Calculated properties

Task: estimate the LAK result for MoOBr₂I₂ in C2/m, monoclinic (+1.5% biaxial strain parallel to (001)).
Answer: density of states N(E) averaged over approximately EF ± 0.2 eV 0.236 states/eV per atom